Calculated properties

SG4 predicts that neutral B in an interstitial position (B_i) in YZr3Al8 (space group R3m, rhombohedral) (36-atom supercell) has a near-Fermi-level density of states (DOS, window half-width ≈ 0.4 eV) of 0.436 states/eV per atom.
r²SCAN gives ZrTi2TaN (space group P4/mmm) a near-Fermi-level density of states (DOS, window half-width ≈ 0.4 eV) of 0.693 states/eV per atom.
GGA-PBEsol gives a substitutional Ru impurity at the Co site (Ru_Co) (site 6 of 8) in Co4Ni2Cu (space group P3m1, trigonal) (with 4.17% ruthenium) a unit cell dimension a of 2.467 Å, a lattice constant c of 28.11 Å, an average distance from the impurity site to the 12 nearest atoms of 2.472 Å and a volume change per atom of 0.753 %.
Experiment gives SbSeBr (Pnma) a band gap of 1.92 eV (single crystal, photoconductivity spectrum). HSE06+D3 predicts that SbSeBr (space group P3m1) has a calculated band-gap energy of 1.4 eV.